Calculated properties

Within r²SCAN+rVV10, CoSb2Te5 (P3) is found to have a ΔHf of -0.12 eV per atom.